Computed values

With HSE06 on r2SCAN geometries, we obtain for an In atom (neighbours O at 2.06, 2.07, 2.16, 2.17 and 2.25 Å; nearest metal Ga at 2.91 Å; 6.5 Å from the defect) at an O vacancy (charge +1; the missing O was bonded to 2 In and 1 Ga; nearest metals In at 2.4 Å, In at 2.5 Å, Ga at 3.1 Å, Ga at 3.1 Å and In at 3.5 Å) in InGaZnO4 (amorphous, low density, 5.24 g/cm³) (remark: not checked against measurements; a learned potential made the glass; this method's Ga and In couplings were 30 to 70% too small in two measured radicals; the isotropic part lacks core polarization; this form is never the stable one in HSE06) a Fermi contact term for ¹¹⁵In of 100 MHz, a principal value of A(¹¹⁵In) with the smallest magnitude of 98.0 MHz, a principal value of A(¹¹⁵In) with the second-largest magnitude of 98.0 MHz and a principal hyperfine parameter A_ii of ¹¹⁵In (largest in magnitude) of 104 MHz.
With HSE06 on r2SCAN geometries, we obtain for an In atom (neighbours O at 2.07, 2.14, 2.19, 2.23, 2.25 and 2.51 Å; nearest metal Ga at 2.98 Å; 4.07 Å from the defect) at an O vacancy (charge +1; the missing O was bonded to 1 In and 2 Ga; nearest metals Ga at 1.7 Å, Ga at 2.0 Å, In at 2.3 Å, In at 3.5 Å and In at 3.5 Å) in amorphous In-Ga oxide (In:Ga = 1:1) (remark: not checked against measurements; a learned potential made the glass; this method's Ga and In couplings were 30 to 70% too small in two measured radicals; the isotropic part lacks core polarization; this form is never the stable one in HSE06) a Fermi contact term for ¹¹⁵In of 103 MHz, a principal value of A(¹¹⁵In) with the smallest magnitude of 99.0 MHz, a principal value of A(¹¹⁵In) with the second-largest magnitude of 99.0 MHz and a principal hyperfine parameter A_ii of ¹¹⁵In (largest in magnitude) of 109 MHz.
Calculations on an In atom (neighbours O at 2.07, 2.11, 2.13, 2.17 and 2.23 Å; nearest metal Ga at 3.09 Å; 5.04 Å from the defect) at an O vacancy holding one H (charge 0; as H on metal; the missing O was bonded to 3 In and 1 Ga; nearest metals Ga at 2.2 Å, In at 2.4 Å, In at 2.5 Å, In at 2.6 Å and Zn at 3.1 Å) in amorphous In-Ga-Zn oxide (In:Ga:Zn = 1:2:1) with LAK on r2SCAN geometries (remark: not checked against measurements; a learned potential made the glass; it may ionize in a larger cell; the isotropic part lacks core polarization; this form is never the stable one in HSE06) yield a Fermi contact term for ¹¹⁵In of 73.0 MHz, a principal value of A(¹¹⁵In) with the smallest magnitude of 72.0 MHz, a principal value of A(¹¹⁵In) with the second-largest magnitude of 73.0 MHz and a principal hyperfine parameter A_ii of ¹¹⁵In (largest in magnitude) of 74.0 MHz.
Calculations on an In atom (neighbours O at 2.15, 2.17, 2.17, 2.21, 2.24 and 2.31 Å; nearest metal Zn at 3.14 Å; 4.86 Å from the defect) at an O vacancy (charge +1; the missing O was bonded to 2 In and 1 Ga; nearest metals Ga at 1.7 Å, In at 2.2 Å, In at 2.4 Å, Ga at 3.2 Å and Zn at 3.4 Å) in amorphous InGaZnO_x (In/Ga/Zn molar ratio 3/1/2) with LAK on r2SCAN geometries (remark: not checked against measurements; a learned potential made the glass; it may ionize in a larger cell; the isotropic part lacks core polarization; this form is never the stable one in HSE06) yield a Fermi contact term for ¹¹⁵In of 52.7 MHz, a principal value of A(¹¹⁵In) with the smallest magnitude of 51.0 MHz, a principal value of A(¹¹⁵In) with the second-largest magnitude of 51.3 MHz and a principal hyperfine parameter A_ii of ¹¹⁵In (largest in magnitude) of 56.0 MHz.
Calculations on an In atom (neighbours O at 2.10, 2.14, 2.16, 2.20, 2.38 and 2.47 Å; nearest metal In at 3.17 Å; 4.55 Å from the defect) at an O vacancy (charge +1; the missing O was bonded to 1 In and 2 Ga; nearest metals Ga at 1.7 Å, In at 2.1 Å, Ga at 2.4 Å, Ga at 2.7 Å and Ga at 3.5 Å) in a-In-Ga-O (cation ratio In:Ga = 3:1) with DFT-r2SCAN (remark: not checked against measurements; a learned potential made the glass; this method's Ga and In couplings were 30 to 70% too small in two measured radicals; the isotropic part lacks core polarization; this form is never the stable one in HSE06) yield a Fermi contact term for ¹¹⁵In of 76.8 MHz, a principal value of A(¹¹⁵In) with the smallest magnitude of 74.2 MHz, a principal value of A(¹¹⁵In) with the second-largest magnitude of 74.5 MHz and a principal hyperfine parameter A_ii of ¹¹⁵In (largest in magnitude) of 81.6 MHz.
Calculations on an In atom (neighbours O at 2.10, 2.11, 2.17, 2.19 and 2.20 Å; nearest metal Zn at 2.90 Å; 5.07 Å from the defect) at an O vacancy (charge +1; the missing O was bonded to 1 In and 3 Zn; nearest metals Zn at 1.9 Å, Zn at 2.5 Å, In at 2.5 Å, Zn at 2.7 Å and Zn at 3.0 Å) in amorphous In-Zn oxide (In:Zn = 1:2) with HSE06 on r2SCAN geometries (remark: not checked against measurements; a learned potential made the glass; this method's Ga and In couplings were 30 to 70% too small in two measured radicals; the isotropic part lacks core polarization; this form is never the stable one in HSE06) yield a Fermi contact term for ¹¹⁵In of 35.7 MHz, a principal value of A(¹¹⁵In) with the smallest magnitude of 34.0 MHz, a principal value of A(¹¹⁵In) with the second-largest magnitude of 34.1 MHz and a principal hyperfine parameter A_ii of ¹¹⁵In (largest in magnitude) of 39.1 MHz.
With HSE06 on r2SCAN geometries, we obtain for an In atom (neighbours O at 2.08, 2.08, 2.09 and 2.09 Å; nearest metal Zn at 3.08 Å; 4.33 Å from the defect) at an O vacancy (charge +1; the missing O was bonded to 1 In and 3 Zn; nearest metals In at 1.9 Å, Zn at 2.0 Å, Zn at 2.1 Å, Zn at 2.3 Å and Zn at 3.4 Å) in a-In-Zn-O (cation ratio In:Zn = 1:3) (remark: not checked against measurements; a learned potential made the glass; it may ionize in a larger cell; this method's Ga and In couplings were 30 to 70% too small in two measured radicals; the isotropic part lacks core polarization; this form is never the stable one in HSE06) a Fermi contact term for ¹¹⁵In of 106 MHz, a principal value of A(¹¹⁵In) with the smallest magnitude of 104 MHz, a principal value of A(¹¹⁵In) with the second-largest magnitude of 104 MHz and a principal hyperfine parameter A_ii of ¹¹⁵In (largest in magnitude) of 108 MHz.
With DFT-r2SCAN, we obtain for an In atom (neighbours O at 2.04, 2.10, 2.11 and 2.19 Å; H at 1.85 Å; nearest metal Zn at 2.91 Å; 1.85 Å from the defect) at interstitial H (charge 0; as H on metal; nearest metals Zn at 1.7 Å, In at 1.8 Å, Zn at 2.7 Å, Ga at 3.3 Å and In at 3.4 Å) in amorphous In-Ga-Zn oxide (In:Ga:Zn = 1:1:2) (remark: a learned potential made the glass; the structure isn't a minimum in HSE06; this method's Ga and In couplings were 30 to 70% too small in two measured radicals; the isotropic part lacks core polarization; this form is never the stable one in HSE06) a Fermi contact term for ¹¹⁵In of -167 MHz, a principal value of A(¹¹⁵In) with the smallest magnitude of -138 MHz, a principal value of A(¹¹⁵In) with the second-largest magnitude of -177 MHz and a principal hyperfine parameter A_ii of ¹¹⁵In (largest in magnitude) of -187 MHz.
Calculations on an In atom (neighbours O at 2.04, 2.14, 2.14, 2.27 and 2.29 Å; nearest metal In at 3.28 Å; 2.6 Å from the defect) at an O vacancy (charge +1; the missing O was bonded to 2 In, 1 Ga and 1 Zn; nearest metals Zn at 1.9 Å, In at 2.2 Å, Ga at 2.4 Å, In at 2.6 Å and Zn at 3.1 Å) in amorphous InGaZnO_x (In/Ga/Zn molar ratio 2/1/2) with LAK on r2SCAN geometries (remark: not checked against measurements; a learned potential made the glass; it may ionize in a larger cell; the isotropic part lacks core polarization; this form is never the stable one in HSE06) yield a Fermi contact term for ¹¹⁵In of 195 MHz, a principal value of A(¹¹⁵In) with the smallest magnitude of 189 MHz, a principal value of A(¹¹⁵In) with the second-largest magnitude of 190 MHz and a principal hyperfine parameter A_ii of ¹¹⁵In (largest in magnitude) of 205 MHz.
With HSE06 on r2SCAN geometries, we obtain for an In atom (neighbours O at 2.08, 2.18, 2.22, 2.26 and 2.28 Å; nearest metal In at 3.01 Å; 1.88 Å from the defect) at an O vacancy (charge +1; the missing O was bonded to 3 In; nearest metals In at 1.5 Å, In at 1.9 Å, In at 3.4 Å, Zn at 3.5 Å and In at 3.5 Å) in a-In-Zn-O (cation ratio In:Zn = 2:1) (remark: not checked against measurements; a learned potential made the glass; it may ionize in a larger cell; this method's Ga and In couplings were 30 to 70% too small in two measured radicals; the isotropic part lacks core polarization; this form is never the stable one in HSE06) a Fermi contact term for ¹¹⁵In of 941 MHz, a principal value of A(¹¹⁵In) with the smallest magnitude of 893 MHz, a principal value of A(¹¹⁵In) with the second-largest magnitude of 896 MHz and a principal hyperfine parameter A_ii of ¹¹⁵In (largest in magnitude) of 1035 MHz.
Calculations on an In atom (neighbours O at 2.11, 2.12, 2.17, 2.20 and 2.26 Å; nearest metal In at 3.10 Å; 5.67 Å from the defect) at an O vacancy (charge +1; the missing O was bonded to 3 In; nearest metals In at 1.9 Å, In at 2.2 Å, In at 2.9 Å, Zn at 3.1 Å and Zn at 3.2 Å) in a-In-Zn-O (cation ratio In:Zn = 1:5) with DFT-r2SCAN (remark: not checked against measurements; a learned potential made the glass; it may ionize in a larger cell; this method's Ga and In couplings were 30 to 70% too small in two measured radicals; the isotropic part lacks core polarization; this form is never the stable one in HSE06) yield a Fermi contact term for ¹¹⁵In of 35.3 MHz, a principal value of A(¹¹⁵In) with the smallest magnitude of 35.2 MHz, a principal value of A(¹¹⁵In) with the second-largest magnitude of 35.2 MHz and a principal hyperfine parameter A_ii of ¹¹⁵In (largest in magnitude) of 35.5 MHz.
With DFT-r2SCAN, we obtain for an In atom (neighbours O at 2.03, 2.12, 2.13, 2.18 and 2.29 Å; nearest metal Ga at 3.13 Å; 4.57 Å from the defect) at an O vacancy holding one H (charge 0; as H on metal; the missing O was bonded to 2 In and 1 Ga; nearest metals Ga at 1.9 Å, In at 2.0 Å, In at 2.3 Å, Ga at 3.3 Å and Zn at 3.4 Å) in amorphous InGaZnO_x (In/Ga/Zn molar ratio 3/2/1) (remark: not checked against measurements; a learned potential made the glass; it may ionize in a larger cell; this method's Ga and In couplings were 30 to 70% too small in two measured radicals; the isotropic part lacks core polarization; this form is never the stable one in HSE06) a Fermi contact term for ¹¹⁵In of 109 MHz, a principal value of A(¹¹⁵In) with the smallest magnitude of 106 MHz, a principal value of A(¹¹⁵In) with the second-largest magnitude of 106 MHz and a principal hyperfine parameter A_ii of ¹¹⁵In (largest in magnitude) of 115 MHz.
Calculations on an In atom (neighbours O at 2.11, 2.16, 2.16, 2.22, 2.26 and 2.28 Å; nearest metal Zn at 2.97 Å; 5.42 Å from the defect) at an O vacancy (charge +1; the missing O was bonded to 1 In and 2 Zn; nearest metals Zn at 1.7 Å, Zn at 2.0 Å, In at 2.4 Å, In at 3.4 Å and Zn at 3.6 Å) in amorphous In-Zn oxide (In:Zn = 1:1) with LAK on r2SCAN geometries (remark: not checked against measurements; a learned potential made the glass; the structure isn't a minimum in HSE06; it may ionize in a larger cell; the isotropic part lacks core polarization; this form is never the stable one in HSE06) yield a Fermi contact term for ¹¹⁵In of 42.9 MHz, a principal value of A(¹¹⁵In) with the smallest magnitude of 41.1 MHz, a principal value of A(¹¹⁵In) with the second-largest magnitude of 41.3 MHz and a principal hyperfine parameter A_ii of ¹¹⁵In (largest in magnitude) of 46.2 MHz.
With LAK on r2SCAN geometries, we obtain for an In atom (neighbours O at 2.12, 2.19, 2.19, 2.23, 2.24 and 2.47 Å; nearest metal Zn at 3.09 Å; 4.97 Å from the defect) at an O vacancy (charge +1; the missing O was bonded to 3 In and 1 Zn; nearest metals Zn at 2.0 Å, In at 2.1 Å, In at 2.6 Å, In at 3.1 Å and Zn at 3.6 Å) in amorphous InGaZnO_x (In/Ga/Zn molar ratio 4/2/3) (remark: not checked against measurements; a learned potential made the glass; it may ionize in a larger cell; the isotropic part lacks core polarization; this form is never the stable one in HSE06) a Fermi contact term for ¹¹⁵In of 189 MHz, a principal value of A(¹¹⁵In) with the smallest magnitude of 184 MHz, a principal value of A(¹¹⁵In) with the second-largest magnitude of 185 MHz and a principal hyperfine parameter A_ii of ¹¹⁵In (largest in magnitude) of 199 MHz.
With HSE06 on r2SCAN geometries, we obtain for an In atom (neighbours O at 2.10, 2.10, 2.23, 2.24, 2.40 and 2.44 Å; nearest metal Ga at 3.07 Å; 3.75 Å from the defect) at an O vacancy (charge +1; the missing O was bonded to 1 In and 3 Ga; nearest metals Ga at 1.6 Å, Ga at 1.8 Å, Ga at 2.3 Å, In at 2.4 Å and Ga at 3.2 Å) in amorphous InGaZnO_x (In/Ga/Zn molar ratio 1/3/2) (remark: not checked against measurements; a learned potential made the glass; this method's Ga and In couplings were 30 to 70% too small in two measured radicals; the isotropic part lacks core polarization; this form is never the stable one in HSE06) a Fermi contact term for ¹¹⁵In of 52.4 MHz, a principal value of A(¹¹⁵In) with the smallest magnitude of 51.5 MHz, a principal value of A(¹¹⁵In) with the second-largest magnitude of 51.6 MHz and a principal hyperfine parameter A_ii of ¹¹⁵In (largest in magnitude) of 54.2 MHz.
Calculations on an In atom (neighbours O at 2.06, 2.06, 2.07, 2.08 and 2.58 Å; nearest metal Zn at 3.00 Å; 3.68 Å from the defect) at an O vacancy holding two H (charge +1; as two H on metals; the missing O was bonded to 1 In and 3 Zn; nearest metals Zn at 1.8 Å, Zn at 1.9 Å, Zn at 2.1 Å, In at 2.6 Å and Ga at 3.2 Å) in amorphous InGaZnO_x (In/Ga/Zn molar ratio 1/1/4) with LAK on r2SCAN geometries (remark: a learned potential made the glass; the isotropic part lacks core polarization; this form is never the stable one in HSE06) yield a Fermi contact term for ¹¹⁵In of -32.4 MHz, a principal value of A(¹¹⁵In) with the smallest magnitude of -30.0 MHz, a principal value of A(¹¹⁵In) with the second-largest magnitude of -33.3 MHz and a principal hyperfine parameter A_ii of ¹¹⁵In (largest in magnitude) of -34.1 MHz.